Task: estimate the HSE06 ΔSCF on r2SCAN+rVV10 geometries result for an O atom (in Cl3H2Hf2O3; bonded to H and 2 Hf) of the adsorbed product of the step Hf-O-H* + HfCl4 → Hf-O-HfCl3* + HCl (earlier: HfCl4 binds at O-H and loses Cl as HCl, then H2O replaces the grafted group's Cl with OH, releasing HCl (three times)) on α-cristobalite SiO$_2$(101) surface with 4.9 single silanol groups per nm² (coverage 0.61 × 10¹⁴ cm⁻²) (remark: not checked against measurements; the product may have lower forms).
Answer: O 1s binding energy shift relative to O bonded to 2 H in gas-phase H$_2$O -1.34 eV

Q: What does PBEsol on r2SCAN geometries give for the Al$_\text{Si}$ defect in titanium disilicide in Fddd (chemical-potential range limited by precipitation of the pure elements or by vacancies forming spontaneously, without other compounds as competing phases) (remark: not checked against measurements)?
A: The dissolution energy of Al from bulk Al (Ti-rich) is -0.38 eV and the dissolution energy of Al from bulk Al (Si-rich) is 0.62 eV.

Task: estimate the r2SCAN+rVV10 result for a free-standing wurtzite (P6_3mc) AlN(0001) slab with 3 cation layers (3 each of F⁻ and H⁺ adsorbed on the positive and negative surfaces, respectively, per 2×2 cell of 33 Å²) (remark: not checked against measurements).
Answer: mean bond length in cation plane 1 from the P+ surface 1.854 angstrom, mean bond length in cation plane 2 from the P+ surface 1.892 angstrom and mean bond length in cation plane 3 from the P+ surface 1.876 angstrom

Q: What does r2SCAN+rVV10 give for one Ne atom in a-C:H (36 at.% H, C$_{96}$H$_{54}$) (at the minimum-energy site of one simulation cell, centre 2.61 Å from the closest atom of the guest-free glass, closest contact Ne···H = 2.61 Å) (remark: not checked against measurements; the glass is a bond-switching model)?
A: The incorporation energy relative to the isolated gas species (negative if bound) is -0.16 eV and the solution-energy zero-point correction ΔE$_{ZPE}$ is 0.01 eV.

Task: estimate the r²SCAN result for the P$_\text{Ni}$ defect in CsCl-type nickel monoaluminide (remark: not checked against measurements).
Answer: isotropic elastic dipole (positive for lattice expansion) 5.5 eV

Q: What does HSE06 on r2SCAN geometries give for an O atom (bonded to 3 In and 1 Zn at 2.06 to 2.21 Å) in amorphous mixed oxide of indium, gallium and zinc in the atomic proportions 4:2:3 (non-defective cell, melt-quench realization 5) (remark: such values missed their lab check; a learned potential made the glass)?
A: The oxygen-17 quadrupolar coupling C_Q is -2.04 MHz.

Q: What does r²SCAN give for a Ga atom (bonded to 5 O; 2.64 Å from the defect) at an O vacancy holding two H (charge +2; as one H on metal and a hydroxyl; the missing O was bonded to 4 Ga; nearest metals Ga at 1.8 Å, Ga at 2.1 Å, Ga at 2.2 Å, Ga at 2.4 Å and Ga at 3.3 Å) in amorphous Ga2O3 (remark: not checked against measurements; a learned potential made the glass; without the cell's charged background, about 0.2 eV higher per unit of positive charge; with the core hole its sign may differ)?
A: The initial-state gallium 1s core-electron binding energy minus its mean value in the film without defects is 0.14 eV and the Ga 1s binding energy shift in the initial-state approximation, relative to the same atom without the defect is 0.13 eV.

Q: What does ωB97M-V//ωB97X-D3(BJ) give for gaseous FeBr2(CO)⁻ (anion of: dibromo(carbonyl)iron)?
A: The ground-state 2S + 1 value is 4.

Q: What does r2SCAN+rVV10 on rescaled rev-vdW-DF2 geometries give for Si-terminated IrSi(011) with one Si atom in the surface plane replaced by Pt (axis convention b < a < c) (remark: the same calculation in rev-vdW-DF2 missed its lab check on pure metals)?
A: The ΔE$_{sub}$ (Pt from Pt(s), Si to Si(s)) is 2.17 eV.

Q: What does r2SCAN+rVV10 give for MoF6 adsorbed on bare Ru(0001) (coverage 0.99 per nm², intact) (remark: at best metastable, as a reacted form is lower in r2SCAN+rVV10)?
A: The surface distortion energy is 0.32 eV, the energy cost of distorting the adsorbate from its free geometry to its adsorbed geometry is 4.81 eV, the interaction energy of the strained adsorbate and surface in the distortion/interaction analysis is -7.46 eV and the nonlocal vdW term of the adsorption energy is -0.64 eV.

Q: What does HSE06 on r2SCAN geometries give for an O atom (bonded to 4 Ga; 3.89 Å from the defect) at an O vacancy (charge +2; the missing O was bonded to 2 In and 2 Ga; nearest metals Ga at 2.0 Å, In at 2.4 Å, In at 3.0 Å, Ga at 3.1 Å and In at 3.3 Å) in amorphous In-Ga oxide (In:Ga = 1:5) (remark: such values missed their lab check; a learned potential made the glass; includes a lasting rearrangement of the glass; the sign means little, as η is near 1)?
A: The oxygen-17 quadrupolar coupling C_Q is -2.22 MHz.

Q: What does HSE06 ΔSCF on r2SCAN+rVV10 geometries give for a C atom (bonded to 3 H and C; the higher in binding energy of 2 such; one of 2 alike) of gaseous bis(1-dimethylamino-2-methyl-2-propoxo)germanium (Ge(dmamp)2) (single molecule in vacuum)?
A: The C 1s core ionization energy (vacuum-level reference, calibrated using one measured peak) is 289.91 eV and the C 1s binding energy shift relative to C bonded to 4 H in gas-phase CH$_4$ is -0.93 eV.

Task: estimate the transition-state theory with Eckart tunneling on r2SCAN-D4//ωB97X-D3(BJ) result for the gas-phase proton-transfer reaction Zn(CH$_3$)$_2$ + HCl → Zn(CH$_3$)Cl + CH$_4$ (remark: the same calculation in ωB97M-V missed its lab check on rates).
Answer: common logarithm of the high-pressure limiting rate coefficient in cm³ molecule⁻¹ s⁻¹ at 100 °C -14.1, common logarithm of the high-pressure limiting rate coefficient in cm³ molecule⁻¹ s⁻¹ at 200 °C -13.8, common logarithm of the high-pressure limiting rate coefficient in cm³ molecule⁻¹ s⁻¹ at 300 °C -13.5 and common logarithm of the high-pressure limiting rate coefficient in cm³ molecule⁻¹ s⁻¹ at 400 °C -13.3

Task: estimate the PBEsol on r2SCAN geometries result for the Mg$_\text{Si}$ defect in nickel monosilicide in Pnma (chemical-potential range limited by precipitation of the pure elements or by vacancies forming spontaneously, without other compounds as competing phases) (remark: not checked against measurements).
Answer: dissolution energy of Mg from bulk Mg (Ni-rich) -0.34 eV and dissolution energy of Mg from bulk Mg (Si-rich) 0.84 eV

Q: What does DD-r2SCAN give for the F$_\text{O}$ defect in baddeleyite (zirconium oxide) (ground-state structure at each charge state q) (remark: the supercell may bias an open shell's anisotropy; not checked against measurements)?
A: The dE_f/dε for biaxial strain in the (001) plane, tension positive, q = 0 is -21 meV/% and the dE_f/dε (uniaxial stress ∥ [100], tensile ε > 0, q = 0) is -31 meV/%.

Q: What does optB88-vdW//rev-vdW-DF2 give for H loss from CH$_2$CHCH$_2$* to give CH$_2$CHCH* and H* on the Si-terminated (111) facet of CoSi$_2$ already carrying 16.1 Si adatoms per nm² (slab area 1.12 × 10⁻¹⁴ cm² per cell) (remark: the same calculation in rev-vdW-DF2 missed its lab check on clean surfaces' barriers)?
A: The forward barrier E$_a$,fwd, referenced to the adsorbed reactant is 1.49 eV and the reverse barrier referenced to the products adsorbed separately is 1.39 eV.